* aqueous [In(C$_{3}$H$_{4}$N$_{2}$)$_{2}$(OH)(H$_{2}$O)$_{3}$]²⁺ ion, octahedral, singlet, ligand bound by 2 ring N, protonated at ring N ×2; ligand, in any protonation state: pyrazole: B3LYP-D4/C-PCM with no outer waters shortest bond length from In to the ligand's ring N 2.209 Å, longest bond length from In to the ligand's ring N 2.231 Å, r(In-OH) 2.067 angstrom, minimum In–O(H2O) bond distance 2.274 angstrom, maximum In–O distance to coordinated water 2.303 angstrom